At the r2SCAN+rVV10 level, the reaction MoCl5 → MoCl4* + Cl* on Ru(0001), with a quarter layer of O in hcp hollows (2×2) (1.01 nm² cell) shows a Bader partial charge on the reacting Ru atom in the transition-state structure of 0.36 e, a Bader partial charge on the reacting Mo atom in the transition-state structure of 1.77 e and a Bader partial charge on the reacting Cl atom in the transition-state structure of -0.43 e.